Simulation summary

At the B2GP-PLYP-D3(BJ)//ωB97X-D3(BJ) level, the gas-phase dissociative electron attachment e⁻ + GaCl(OH) → GaCl⁻ + OH (remark: not checked against measurements) shows a 0 K thermochemical limit for the reaction of 1.91 eV.
According to ωB97M-V//ωB97X-D3(BJ), the gas-phase ion-pair formation e⁻ + Cu(dmap) → Cu⁻ + dmap⁺ (rearranged) + e⁻ (dmap: 1-dimethylamino-2-propoxo) (remark: not checked against measurements) has a 0 K thermochemical limit for the reaction of 6.80 eV.
At the CCSD(T)//ωB97X-D3(BJ) level, the gas-phase dissociative ionization e⁻ + SiF3I → SiF2I⁺ + F + 2 e⁻ (remark: not checked against measurements) shows a 0 K thermochemical limit for the reaction of 14.87 eV.
According to PBE0-D3(BJ)//ωB97X-D3(BJ), the gas-phase ion-pair formation e⁻ + GeH2(CO) → GeH(CO)⁺ + H⁻ + e⁻ (remark: not checked against measurements) has a 0 K thermochemical limit for the reaction of 9.91 eV.